LDA predicts that a Pt substitutional on Au in NiAu$_{2}$In [#123] (site fraction 1/16) (remark: doubtful: it includes the strain energy of another functional's geometry) has a substitution energy of -0.52 eV.
HSE06 gives the (110) face of MgAgP [#216] (10.7-Å-thick slab) a calculated lowest direct bandgap of 0.675 eV.
SOGGA11 gives a Fe substitutional on Zn in hexagonal zinc telluride [#186] (site fraction 1/18) (remark: doubtful: it includes the strain energy of another functional's geometry) a substitution energy of 1.27 eV.
HLE17 gives the (110) face of Heusler TiNi$_{2}$Ga (8.2-Å-thick slab) a DOS within ~0.2 eV of E$_{F}$ of 0.760 states/eV per atom.
HSE06 predicts that a Cs substitutional on Ra in Ra$_{2}$YOsO$_{6}$ [#225] (site fraction 1/8) (remark: not the ground state) has a calculated maximum gap around the Fermi energy of 1.348 eV, a calculated energy of the lowest unoccupied state relative to the highest occupied state of 0.000 eV, a total magnetic moment per cell of 11 μB and a maximum local spin moment of 2.001 μB.
MACE-MPA-0 (machine-learned potential) predicts that U$_{2}$Ni$_{2}$Sn [#127] has a formation energy per atom of -0.17 eV atom⁻¹.
LDA predicts that a Hf substitutional on Ti (next to 2 C and 4 N) in Ti$_{3}$Nb$_{2}$CN$_{4}$ [#12] (16.7% Hf doping) (remark: doubtful: the cells may differ in a second way, such as a distortion that only some of them made, so their differences needn't come from the stated change) has a DOS within ~0.4 eV of E$_{F}$ of 0.357 states/eV per atom.
r2SCAN predicts that a 2D form of bismuth selenobromide (remark: doubtful) has an ionization energy of 6.46 eV.
HSE06 gives an I substitutional on Te (site 3 of 4) in ordered Mg$_{0.375}$Zn$_{0.625}$Se$_{0.5}$Te$_{0.5}$ [#6] (site fraction 1/8) (remark: doubtful: it includes the strain energy of another functional's geometry) a substitution energy of 1.50 eV.
WC predicts that the (010) face of bismuth tantalate [#8] (3.9-Å-thick slab) has an E$_{vac}$ − E$_{CBM}$ of 3.20 eV.
vdW-DF2 gives a La substitutional on Yb in YbHg$_{2}$ [#191] (site fraction 1/12) a substitution energy of 0.03 eV.
LDA gives a sheet of TaMoS2Se2 [P2/m] (3 layers) (remark: doubtful) a workfunction of 6.11 eV.
v2-sregTM predicts that the (010) face of Sc$_{2}$Pt$_{4}$AlGe [#38] (8.8-Å-thick slab) has a calculated VBM–CBM gap of 0.00 eV.
optPBE-vdW gives the (10$\bar{1}$0) face of Na$_{3}$Ba$_{3}$As$_{2}$Bi [#189] (21.2-Å-thick slab) an ionization energy of 2.49 eV.
SevenNet-0 (machine-learned potential) predicts that a Ta substitutional on Zr (site 2 of 2) in ordered ZrW$_{0.5}$Mo$_{0.5}$S$_{4}$ [#6] (site fraction 1/8) (remark: doubtful: it includes the strain energy of another functional's geometry) has a substitution energy of 0.58 eV.
PET-OMat-S (machine-learned potential) predicts that BaCaCuN [Cmcm] has a mean atomic volume of 24.1 Å³ per atom.
LDA predicts that germanium diiodide [#164] has a calculated lowest direct bandgap of 1.869 eV.
r2SCAN gives a neutral F vacancy in Cs$_{2}$NaAlF$_{6}$ [#225] (cell size N$_{atoms}$ = 40) a total magnetic moment per cell of 1 μB and a maximum local spin moment of 0.056 μB.
HISS gives the (110) face of HfZr$_{3}$CN$_{3}$ [#99] (6.9-Å-thick slab) (remark: doubtful: it includes the strain energy of another functional's geometry) a surface energy σ of 1.65 J m-2.
HSE06 gives the (010) face of La$_{3}$Pt$_{2}$NiZnSn$_{2}$ [#38] (6.5-Å-thick slab) a DOS within ~0.2 eV of E$_{F}$ of 0.448 states/eV per atom.
Experimentally, Mg0.5Zn0.5O (alloy) has a band gap of 4.5 eV (film). LDA gives neutral interstitial H in ordered Mg$_{0.5}$Zn$_{0.5}$O [#26] (cell size N$_{atoms}$ = 32) a calculated maximum gap around the Fermi energy of 1.385 eV and a calculated energy of the lowest unoccupied state relative to the highest occupied state of 0.000 eV.
PBEsol+DMFT gives Zr$_{3}$Ni$_{4}$As$_{2}$Sb$_{2}$ [#121] a calculated VBM–CBM gap of 0.42 eV.
PBEsol gives the (010) surface of IrNi5 [Amm2] (3.8 Å film) a net magnetization of 0.67 μB per atom.
r2SCAN gives an Au substitutional on Ni (site 2 of 3) in CoNi$_{3}$Cu$_{2}$Al$_{6}$ [#99] (16.7% Au doping) a lattice constant a of 2.886 Å, a unit-cell edge length c of 17.92 Å, an average distance from the dopant site to its 8 nearest neighbors of 2.631 Å and an atomic volume change ΔΩ/Ω$_{0}$ of 3.113 %.
r2SCAN gives the (001) face of WIr$_{8}$ [#139] (3.8-Å-thick slab) an average nearest-neighbour interatomic distance of 2.556 Å, a slab thickness between the outermost nuclei of 1.755 Å and a minimum nearest-neighbour distance of 2.529 Å.
r2SCAN gives Ti$_{3}$MoNi$_{2}$ [#123] a lattice constant a of 3.109 Å and a unit-cell edge length c of 8.799 Å.
PET-OMat-S (machine-learned potential) predicts that the (110) face of RhCo [#99] (7.4-Å-thick slab) has a surface energy σ of 2.33 J m-2.
r2SCAN predicts that the (100) face of Sc$_{3}$Mo$_{4}$ [#139] (6.3-Å-thick slab) has an average nearest-neighbour interatomic distance of 2.640 Å, a slab thickness between the outermost nuclei of 5.122 Å and a minimum nearest-neighbour distance of 2.404 Å.
HISS predicts that the (001) face of Ir$_{5}$Rh$_{4}$ [#71] (22.8-Å-thick slab) has a calculated VBM–CBM gap of 0.00 eV.
HSE06 gives a Li substitutional on Pd (11-fold site) in Pd$_{2}$Ge [#157] (site fraction 1/18) a DOS within ~0.4 eV of E$_{F}$ of 0.158 states/eV per atom.
r2SCAN gives HfMn$_{6}$Ge$_{6}$ [#191] a DOS within ~0.4 eV of E$_{F}$ of 0.357 states/eV per atom, a DOS spin polarization near E$_{F}$ of 0.09 % and a maximum local spin moment of 2.463 μB.
r2SCAN gives the (11$\bar{2}$0) face of Y$_{3}$Se$_{2}$ [#166] (3.9-Å-thick slab) a workfunction of 3.02 eV.